| Compound | Space group | System | Functional | Remark | Formation energy [eV] |
|---|---|---|---|---|---|
| Sc2FePt | Fm-3m | neutral Fe vacancy, 32-atom cell, from the pure elements | r2SCAN | - | -1.50 |
| rhombohedral caesium lead fluoride | - | neutral missing lead atom, 30-atom supercell, referenced to the pure elements | SevenNet-0 (machine-learned potential) | doubtful | 3.63 |
| SnGe13C2 | Cm | neutral Ge vacancy (site 13 of 13), 48-atom cell, from the pure elements | r2SCAN | doubtful: a label or description may not fit the structure that was computed | 0.53 |
| CuGe₂P₃ | Cc | neutral germanium on the phosphorus site (site 2 of 3), 36-atom supercell, referenced to the pure elements | PBEsol | - | 0.51 |
| AgPt₂Mn | P4/mmm | neutral platinum on the silver site, 32-atom supercell, referenced to the pure elements | HSE06 | doubtful: it includes the strain energy of another functional's geometry | 0.02 |
| Zn₂Cd₅Se₃Te₄ | R3m | neutral missing cadmium atom (site 1 of 5), 42-atom supercell, referenced to the pure elements | r2SCAN | - | 3.68 |
| BiUTe | P4/nmm | neutral hydrogen interstitial, 24-atom supercell, referenced to the pure elements | PBEsol | - | 0.19 |
| MoNbTa₂B₄ | Amm2 | neutral helium interstitial, 24-atom supercell, referenced to the pure elements | SevenNet-l3i5 (machine-learned potential) | - | 4.68 |